With r²SCAN + Landauer transport, we obtain for tungsten on the Ru sublattice at the Σ3 (112)[1-10] symmetric tilt grain boundary in RuAl with the CsCl structure (with 1.15 solute atoms per square nanometre) (remark: this method missed its lab check on pure metals' clean boundaries; may not be converged) a specific resistance added to the clean boundary's of 0.175 fΩ m², a specific resistance of 0.830 fΩ m², a mean electron reflection probability of 53.0 % and a Landauer conductance per area of 0.6390 ×10¹⁵ S/m².